[r2SCAN meta-GGA] oxygen vacancy (V_O) in the vicinity of the β-Ga₂O₃(2̄01)/amorphous Al₂O₃ interface, 3.7 Å into the amorphous Al2O3 from interface 1, at a site bonded to 3 Al (remark: one site in one model; one charge is only metastable; a lower structure may be missing; the same calculation in HSE06 missed its lab check): (+2/+1) charge-state transition level above the valence-band edge of β-Ga₂O₃ = 3.38 eV, (+2/0) charge-state transition level above the valence-band edge of β-Ga₂O₃ = 3.33 eV
[HISS] H_i near a-SiO₂ on β-Ga₂O₃(2̄01), 1.6 Å into the amorphous SiO2 from interface 2, bonded to 1 O at charge +1, bonded to 1 Ga at charge -1 (remark: one site in one model; its depth differs with its charge; the same calculation in HSE06 missed its lab check): (+1/-1) charge-state transition level above the valence-band edge of β-Ga₂O₃ = 4.82 eV